Simulation summary

## orthorhombic W2Cr (space group No. 63)
MACE-MPA-0 (machine-learned potential) results
Hill shear modulus: 125.2 GPa
Young's modulus (Voigt–Reuss–Hill average): 333.6 GPa
Poisson's ratio (Hill): 0.332
longitudinal wave speed c_L in a polycrystal: 5.610 km/s
speed of sound (shear waves, polycrystal): 2.811 km/s
Debye temperature from elastic constants: 383.5 K

## Zn3Cd2S4Se (space group P1)
Stillinger-Weber (force field) results
Hill shear modulus: 35.28 GPa
Young's modulus (Voigt–Reuss–Hill average): 91.06 GPa
maximum zone-centre vibrational frequency of the computational cell: 450.5 cm-1
alloy formation enthalpy from the I-4 parent compounds Cd5S4Se and Zn5S4Se: 13.22 meV atom⁻¹
Poisson's ratio (Hill): 0.291
longitudinal wave speed c_L in a polycrystal: 5.068 km/s